α-quartz SiO2 in P3221, C on Si's site next to interstitial K, charge +1, atom: K with 8 O at 2.39 to 3.21 Å, 1 C at 2.95 Å and 3 Si at 3.02 to 3.05 Å, part of the defect
functional: r2SCAN meta-GGA
Bader charge of K (ground state): 0.84 e

OH-terminated amorphous InGaZnO<sub>4</sub> (6.9 OH nm⁻²), Si atom (bonded to 2 N and 2 C) of intact adsorbed SiMe2(NMe2)2, coverage 0.86 per nm²
functional: r²SCAN ΔSCF on r²SCAN+rVV10 geometries
remark: its lab check passed, but had no case like this; one small patch, and a learned potential made the glass; the surface is metastable, as it has a lower form; a bond of the surface opens
core-level Si 2p3/2 binding energy (from the vacuum level of the adsorbate-free surface, calibrated to one measured line): 106.08 eV